compound; symmetry; case; functional; remark; result
α-cristobalite SiO2(101) with 4.9 single silanols per nm²; -; "band of the Si-O stretch of OH bonded to Si (mixed with the bend of OH bonded to Si; motion of the slab's own bonds; the higher in wavenumber of 2 such; one mode per cell) at the reacting site after the step O-SiMe3* + MoO2Cl2 → O-MoO2Cl* + SiMe3Cl (earlier: SiMe3(NMe2) binds at O-H and loses NMe2 as HNMe2), 1.6 nm² cell"; DFT (PBEsol); "such values missed their lab check in r2SCAN+rVV10; the product may have lower forms"; harmonic wavenumber 971 cm-1
β-Si3N4(0001) covered with NH2 (6.0 nm⁻²) and NH (6.0 nm⁻²); -; "gain peak (mostly the Mo-N stretch of N bonded to Mo and Si) in the infrared difference spectrum (after less before, reacting groups only, field normal to the surface, 20 cm-1 line width) of the step N-MoF5* + NH3 → N-MoF4(NH2)* + HF (earlier: MoF6 binds at N-H and loses F as HF; one surface proton had also moved), 1.5 nm² cell"; r2SCAN+rVV10; "such values missed their lab check in r2SCAN+rVV10; the product may have lower forms"; harmonic wavenumber 1089 cm-1
O/Ru(0001) at θ = 1/4 ML, hcp hollow sites, (2×2); -; "band of the antisymmetric C-H stretch of CH3 bonded to N (the lower in wavenumber of 2 such; 4 modes per cell) at the reacting site after the step Ti(NMe2)4 → Ti(NMe2)3* + NMe2*, 1.0 nm² cell"; r2SCAN+rVV10; "such values missed their lab check in r2SCAN+rVV10; the product may have lower forms"; "harmonic wavenumber (intensity-weighted mean) 2971 cm-1; anharmonic wavenumber (Morse estimate) 2840 cm-1; harmonic wavenumber with D in place of H 2198 cm-1"
alpha-Al2O3; R-3c, No. 167; defect pair of yttrium on the aluminum site and carbon on the oxygen site (YAl–CO), charge +3, C1 symmetry, local vibrational mode: the highest of 2, mainly a stretch of O-C; HSE06 at r2SCAN's lattice; its lab check passed, but had no case like this; harmonic wavenumber 1166 cm-1
Si(100)-2×1 saturated with one NH2 and one H per dimer (NH2 groups aligned on one side of the row); -; gain peak (mostly the symmetric C-H stretch of CH3 bonded to C) in the infrared difference spectrum (after less before, reacting groups only, field normal to the surface, 20 cm-1 line width) of the step N-H* + Hf(NEtMe)4 → N-Hf(NEtMe)3* + HNEtMe, 1.2 nm² cell; r2SCAN+rVV10; the product may have lower forms; harmonic wavenumber 3011 cm-1
hydroxylated (-111) surface of monoclinic HfO2 with 2.3 terminal OH/nm² and 2.3 bridging OH/nm²; -; "band of the bend of OH bonded to two Hf (the highest in wavenumber of 5 such; one mode per cell) at the reacting site before the step O-H* + RuCp2 → O-Ru(C5H5)* + CpH, 1.3 nm² cell"; rev-vdW-DF2; such values missed their lab check in r2SCAN+rVV10; harmonic wavenumber 1075 cm-1
adsorbate-free Mo(110); -; "band of the rock of CH3 bonded to C (mixed with the skeletal bend at CH bonded to two C and N; skeletal bend at N bonded to two C and two Mo; the 6th highest in wavenumber of 8 such; one mode per cell) at the reacting site after the step SiH3(NiPr2) → SiH3* + NiPr2*, 1.1 nm² cell"; rev-vdW-DF2; "such values missed their lab check in r2SCAN+rVV10; the product may have lower forms"; harmonic wavenumber 439 cm-1